Simulation summary

crystal  system  method  length of the new Zn-P bond in the product [Å]  length of the new C-Ga bond in the product [Å]
clean GaP(001)-(2×4) mixed-dimer reconstruction  reaction Zn(C2H5)2(g) → ZnC2H5* + C2H5* (dissociative adsorption; ZnC2H5 goes to the P atom and C2H5 to the Ga atom) at the two atoms of one dimer (bare Ga and bare P), 2.36 nm² cell  r²SCAN+rVV10  2.23  1.99